Simulation summary

At the r2SCAN+rVV10 level, the Mg₂CdTeSe₂(110) surface (space group Cmc2₁) (MgSe-terminated, with CdTe beneath) shows an outward displacement of the outermost Mg atoms relative to the slab centre of -0.52 Å and an outward displacement of the outermost Se atoms relative to the slab centre of 0.11 Å.
At the DFT-r2SCAN level, the Mo₅As₄(310) surface (space group I4/m) (As-terminated, with Mo, As and Mo beneath) shows an isotropic surface stress f (tensile positive) of 0.3 N/m.
According to DFT-r2SCAN, the NP-LaPtSn(001) surface (La-terminated, with PtSn beneath) has an isotropic surface stress f (tensile positive) of 2.3 N/m.
According to r2SCAN with HSE06 band edges, an Inᵢ center in ScInS₂ (space group R-3m) has a ZPL energy for hole capture by the -1 charge state of 0.46 eV, a lattice reorganization energy λ (h⁺ capture, initial q = -1) of 0.30 eV, an average vibrational quantum for hole capture by a center of charge -1 of 15 meV, a Huang–Rhys factor (lower bound) for hole capture in the -1 charge state of 20.7 and a classical hole capture barrier from the configuration coordinate diagram (initial charge -1) of 0.02 eV.